Computed values

Q: What does RPBE give for monoclinic Co3PtGe4 (Pm, No. 6) (remark: doubtful: it includes the strain energy of another functional's geometry)?
A: The energy of formation is -0.22 eV/atom.

Q: What does PET-MAD-S 1.6 (machine-learned potential) give for stannite-type CZGeS?
A: The energy of formation is -0.59 eV/atom.

Q: What does DFT-PBEsol give for MgHg3O4 (Pm)?
A: The energy of formation is -0.83 eV/atom.

Task: estimate the PET-OMAD-S (machine-learned potential) result for TiPtS4 (C2/m) (remark: doubtful: it includes the strain energy of another functional's geometry).
Answer: energy of formation -0.82 eV/atom

Task: estimate the DFT-PBE result for La4P2O3 (P-6m2).
Answer: energy of formation -2.39 eV/atom

Q: What does DFT-PBE give for tetragonal TiHfPb2O6 (P4mm, No. 99) (remark: doubtful: it includes the strain energy of another functional's geometry)?
A: The energy of formation is -2.45 eV/atom.

Task: estimate the PBE+U result for MgCo3Sn4O12 (Im-3).
Answer: energy of formation -1.80 eV/atom

Task: estimate the PBE+D3(BJ) result for rhombohedral YSbI6 (R3, No. 146).
Answer: energy of formation -1.21 eV/atom

Task: estimate the DFT-PBEsol result for tetragonal ordered Zr0.5Hf0.5N (P4/mmm, No. 123).
Answer: energy of formation -1.97 eV/atom

Task: estimate the PET-OMat-S (machine-learned potential) result for NiFe (C2/m).
Answer: energy of formation -0.02 eV/atom

Task: estimate the DFT-PBE result for monoclinic Sn2CoNa4 (C2/m, No. 12).
Answer: energy of formation 0.09 eV/atom

Task: estimate the PET-MAD-S 1.6 (machine-learned potential) result for MoPt9 (P-6m2).
Answer: energy of formation -0.03 eV/atom

Task: estimate the DFT-PBE result for monoclinic Zn3S2Se (Cm, No. 8).
Answer: energy of formation -0.76 eV/atom

Q: What does DFT-PBEsol give for MnFePt (I4mm) (remark: doubtful: it includes the strain energy of another functional's geometry)?
A: The energy of formation is -0.03 eV/atom.

Q: What does DFT-PBEsol give for a two-dimensional structure of AsNbSe4?
A: The energy of formation is -0.32 eV/atom.

Q: What does DFT-PBE give for tetragonal MgCd2N2 (I4/mmm, No. 139) (remark: doubtful: it includes the strain energy of another functional's geometry)?
A: The energy of formation is 0.25 eV/atom.

Q: What does PET-OMat-S (machine-learned potential) give for orthorhombic Co7Mn (Cmm2, No. 35)?
A: The energy of formation is 0.03 eV/atom.

Task: estimate the PET-OMat-S (machine-learned potential) result for rhombohedral CrTiC2 (R-3m, No. 166).
Answer: energy of formation -0.37 eV/atom

Q: What does DFT-PBE give for monoclinic AlGaIn4As5P (Cm, No. 8)?
A: The energy of formation is -0.28 eV/atom.

Task: estimate the MACE-MPA-0 (machine-learned potential) result for Cd4HgS2Te3 (Cm).
Answer: energy of formation -0.45 eV/atom

Q: What does SevenNet-0 (machine-learned potential) give for orthorhombic AgAuPd2 (Pmm2, No. 25)?
A: The energy of formation is -0.05 eV/atom.

Task: estimate the DFT (LDA) result for tetragonal ordered Si1.5Ge0.5C (I-4m2, No. 119).
Answer: energy of formation 0.31 eV/atom

Q: What does DFT-PBEsol give for a two-dimensional structure of SnTaS4?
A: The energy of formation is -0.72 eV/atom.

Q: What does DFT-PBEsol give for Mg6SSe5 (R3)?
A: The energy of formation is -1.25 eV/atom.

Task: estimate the MACE-MPA-0+D3(BJ) (machine-learned potential) result for rhombohedral scandium orthoaluminate (ScAlO3) (R3m, No. 160).
Answer: energy of formation -3.10 eV/atom

Q: What does r2SCAN+rVV10 give for ZrGeSiO6 (P2) (remark: doubtful: it includes the strain energy of another functional's geometry)?
A: The energy of formation is -2.74 eV/atom.

Q: What does PET-OMat-S (machine-learned potential) give for rhombohedral Pt3CrSi4 (R3, No. 146)?
A: The energy of formation is -0.41 eV/atom.

Task: estimate the rev-vdW-DF2 result for trigonal InAuAsCl (P3m1, No. 156).
Answer: energy of formation -0.17 eV/atom

Task: estimate the DFT-r2SCAN result for Ti2S2SeTe (P3m1) (remark: doubtful: it includes the strain energy of another functional's geometry).
Answer: energy of formation -1.11 eV/atom

Task: estimate the DFT-PBEsol result for cubic RuSnBa2O6 (Fm-3m, No. 225).
Answer: energy of formation -2.02 eV/atom

Q: What does DFT-r2SCAN give for monoclinic Al3Ni2Ag (P2/m, No. 10)?
A: The energy of formation is -0.36 eV/atom.

Q: What does PW91 give for trigonal AlIn2PAs2 (P3m1, No. 156) (remark: doubtful: it includes the strain energy of another functional's geometry)?
A: The energy of formation is -0.32 eV/atom.